* zinc-blende SiGe (F-43m): PET-OMat-S (machine-learned potential) relative energy vs. P4322 ordering 6.342 meV per atom